Simulation summary

* NiCa2Si3 (Fmmm): r2SCAN Ni–Si nearest-neighbor distance 2.22 angstrom, Ca–Si nearest-neighbor distance 3.13 angstrom
* PaIn2PbBr8 (P2/m): r²SCAN+rVV10 Pa–Br nearest-neighbor distance 2.74 angstrom, Pb–Br nearest-neighbor distance 2.98 angstrom, In–Br nearest-neighbor distance 3.04 angstrom